DFT results

marcasite-type osmium ditelluride, (010) slab, 9.6-Å-thick slab by N12 => vacuum work function 4.39 eV
Zr3RhNi2Ga3 (space group P-62m), (10-10) slab, 17.9-Å-thick slab by r2SCAN => density of states N(E) averaged over approximately E_F ± 0.2 eV 0.632 states/eV per atom
Li2CaI4 (space group C2/m), (010) surface, 11.4 Å film by HISS+SOC => ionization energy 6.68 eV
CsHgBiF6 (space group P312), (11-20) slab, 6.2-Å-thick slab by HSE06 => theoretical minimum direct band gap 5.609 eV
ThCoSb (space group F-43m) by HSE06 => theoretical maximum bandgap in the neighbourhood of the Fermi energy 1.168 eV, theoretical occupied-unoccupied gap 1.168 eV
YZrSe3 (space group P21/m) by PBEsol => bulk elastic modulus 75 GPa
TaNb3C2N2 (space group P-6m2) by HSE06 => theoretical bandgap energy 0.00 eV
CdZn2STeSe (space group I212121) by Stillinger-Weber (force field) => average volume per atom 23.8 Å3/atom